* dissociation of adsorbed HI into adsorbed H and I on Mo(110) with 4.5 preadsorbed N(CH$_{3}$)$_{2}$ per nm², 1.12 nm² cell: r²SCAN+rVV10//rev-vdW-DF2 (remark: the same calculation in rev-vdW-DF2 missed its lab check on clean surfaces' barriers; the layer rearranges into a higher form than its reference, and a lower one may exist; any barrier to entering the layer is left out; the saddle is mainly another motion than the bond's breaking) transition-state level on the energy profile, with the gas-phase reactant as zero -0.23 eV
* the reaction Ru(MeCp)2* → Ru(cyclo[C(CH2)CHCHCHCH])(MeCp)* + H* on Ru(0001) precovered with 7.5 O per nm², 1.59 nm² cell: optB88-vdW//rev-vdW-DF2 (remark: the same calculation in rev-vdW-DF2 missed its lab check on clean surfaces' barriers; the barrier may be too high, as the path starts above the reactants' lowest state; any barrier to entering the layer is left out) transition-state level on the energy profile, with the gas-phase reactant as zero -0.43 eV